{"compound": "glassy HfO₂", "system": "reaction Hf-O + HCl → Hf-Cl + H-O of one molecule with one Hf-O bond, one representative scissile bond (2.12 Å), attacked Hf centre bound to 7 O, leaving-group O bound to 4 Hf at 97°, 103° and 104° to the scissile bond", "method": "PBE0-D3(BJ) on r2SCAN+rVV10 geometries", "remark": "a learned potential made the glass", "theoretical Eg (Γ point, unreacted cell without the molecule) [eV]": 6.33}
{"compound": "the gas-phase ion-pair formation e⁻ + CF3CF2CHF2 → CHF2CFCF3⁺ + F⁻ + e⁻", "system": "parent molecule: 1,1,1,2,2,3,3-heptafluoropropane", "method": "B2GP-PLYP-D3(BJ)//ωB97X-D3(BJ)", "remark": "not checked against measurements", "minimum energy thermochemically required for the reaction at 0 K [eV]": 11.29}